Computed values

La3Pd8Cu (space group Cm), neutral Pd vacancy (site 1 of 4), 36-atom cell by PBEsol -> density of electronic states g(E) within roughly 0.4 eV on either side of the Fermi level 0.460 states/eV per atom
PMCA Cu₂ZnSnS₄, V_Sn (q = 0) center, simulation box of 32 atoms by PBEsol -> density of electronic states g(E) within roughly 0.4 eV on either side of the Fermi level 0.525 states/eV per atom